F on O's site in amorphous In-Ga oxide (In:Ga = 1:1), charge +1, as a fluoride ion, with F bonded to Ga at 1.86 Å, Ga at 2.03 Å by r²SCAN (remark: a learned potential made the glass; a lower form exists; it settled at another place or with other bonds) -> maximum harmonic wavenumber ν̃_max of the defect atoms, host held fixed 478 cm^-1, Bader charge on that F atom -0.79 e
Cl_i defect in amorphous In-Ga-Zn oxide, cation ratio In:Ga:Zn = 4:1:1, charge -1, as a chloride ion, with Cl bonded to Zn at 2.40 Å, In at 2.55 Å, In at 2.78 Å, In at 2.98 Å by r²SCAN (remark: a learned potential made the glass) -> maximum harmonic wavenumber ν̃_max of the defect atoms, host held fixed 257 cm^-1, Bader charge on that Cl atom -0.67 e